First-principles data

YTiNO2 (I212121)
functional: DSH
computed smallest direct gap: 3.208 eV

NaHfPO5 (C2/c)
functional: HSE
remark: doubtful: two programs disagree under PBEsol
energy of formation: -2.94 eV per atom